DFT results

* Ti_Mo defect at a depth of 0.1 Å in Mo/Si-terminated tetragonal MoSi₂(110): BEEF-vdW on rescaled rev-vdW-DF2 geometries (remark: the same calculation in rev-vdW-DF2 missed its lab check on pure metals) E_sub (Ti replacing Mo, solid Ti and Mo as references) -0.40 eV, ΔE_seg (this site minus the equivalent site at 4.6 Å depth) -0.76 eV
* Hf in place of one Ni atom 5.0 Å below the Ni/Si-terminated NiSi(010) surface, axes b < a < c: BEEF-vdW on rescaled rev-vdW-DF2 geometries (remark: the same calculation in rev-vdW-DF2 missed its lab check on pure metals) substitution energy of Hf for Ni relative to solid Hf and ferromagnetic bulk Ni 2.07 eV
* one Pd atom in Ti(0001) (substitutional site, top surface layer): r2SCAN+rVV10 on rescaled rev-vdW-DF2 geometries (remark: the same calculation in rev-vdW-DF2 missed its lab check on pure metals; magnetic, but relaxed without spin) E_sub (Pd replacing Ti, solid Pd and Ti as references) -1.48 eV, ΔE_seg (this site minus the equivalent site at 4.5 Å depth) -0.58 eV
* Zr substituted for one Ta atom 0.9 Å beneath the N-terminated (101̄1) surface of ε-TaN: BEEF-vdW on rescaled rev-vdW-DF2 geometries (remark: the same calculation in rev-vdW-DF2 missed its lab check on pure metals) E_sub (Zr replacing Ta, solid Zr and Ta as references) -1.06 eV, ΔE_seg (this site minus the equivalent site at 3.3 Å depth) -0.47 eV